* C on the Si site at the tetragonal MoSi₂(110)/Ti(0001) coincidence interface, A = 0.71 nm² per solute, coincidence lattice of 4:9 surface meshes, azimuthal rotation 0.1°, Ti strained by 2.8% and 2.5%: GGA-PBEsol (remark: not checked against measurements; an idealized interface, with no sites tried inside the Ti; a lower structure may exist; a lower, rearranged form isn't counted; the solute relaxes over 1 Å off that site) ΔE_seg for the lowest-energy segregation site, bulk MoSi₂ substitutional reference (negative = attractive) -2.03 eV
* B_Si at the coincidence interface of tetragonal MoSi₂(110) with 3C-SiC(111) terminated by Si, 0.71 nm² of interface per solute atom, surface cell ratio 4:9, relative rotation 0.1°, residual SiC strain -2% / -2.3%: RPBE (remark: not checked against measurements; an idealized interface, with no sites tried inside the SiC; the solute relaxes over 1 Å off that site) ΔE_seg for the lowest-energy segregation site, bulk MoSi₂ substitutional reference (negative = attractive) -0.28 eV